First-principles data

HSE06-D3(BJ)//r²SCAN+rVV10 gives the reaction SiH2Cl2(g) → SiH2Cl* + Cl* (dissociative adsorption) at the two atoms of one dimer (bare Si and bare Si) on otherwise Br-covered Si(001)-2×1 (2.36 nm² cell) (remark: not checked against measurements) an adsorption energy before reaction (negative if bound) of -0.86 eV and a reaction energy (from the separated reactants to the product) of -2.39 eV.

HSE06-D3(BJ)//r²SCAN+rVV10 with a ωB97M-V cluster correction predicts that the reaction O-H* + SiH3(NiPr2) → O-SiH2(NiPr2)* + H2 (first ligand exchange) on amorphous SiO2 with 4.1 OH per nm² (1.45 nm² cell) (remark: not checked against measurements; one patch of a glass that a learned potential made) has an adsorption energy before reaction (negative if bound) of -0.95 eV, a reaction energy (from the separated reactants to the separated products) of -1.74 eV and a reaction energy (from the separated reactants to the adsorbed products, before desorption) of -1.53 eV.